Simulation summary

HSE06 run on H-containing Si vacancy near the interface of Si4O5N2 on (001) Si, 1.0 Å deep in Si, measured from interface 1 (remark: one site in one model; one charge is only metastable; the passivant doesn't stay bonded at the defect; the defect moves or rebonds away from this site; this method missed its lab check) finished: transition level above valence band of Si (+2/+1) = -1.51 eV
TASK run on Si vacancy near the SiO2/Si(111) interface, 4.9 Å into the Si from interface 1, Si coordination 4 (remark: one site in one model; a nearby site is lower; a lower state of another sort isn't counted; the same calculation in HSE06 missed its lab check) finished: transition level above valence band of Si (0/-1) = 0.70 eV